Calculated properties

When the band of the symmetric Si-C stretch of CH3 bonded to Si (one mode per cell) at the reacting site after the step O-H* + SiMe3(NMe2) → O-SiMe3* + HNMe2 on hydroxylated MgO(111), with 13.1 bridging OH per nm² (0.9 nm² cell) is calculated with DFT (PBEsol) (remark: such values missed their lab check in r2SCAN+rVV10; the product may have lower forms), the harm. freq. is 602 1/cm. When MoCl5 adsorbed on a full inhibitor layer of acetic acid (bound by AcOH → C2H3O2* + ½ H2; 5.6 per nm²), less one molecule per cell, on bare TiN(100) (1.78 nm² cell) is calculated with transition-state theory on optB88-vdW//r²SCAN+rVV10 (remark: not checked against measurements; with estimated vibrations), the Arrhenius activation energy for molecular desorption (400 °C) is 3.11 eV, the log10 of the molecular desorption rate constant in s⁻¹ at 250 °C is -10.8, the log10 of the molecular desorption rate constant in s⁻¹ at 400 °C is -4.0 and the log10 of the molecular desorption rate constant in s⁻¹ at 550 °C is 0.2.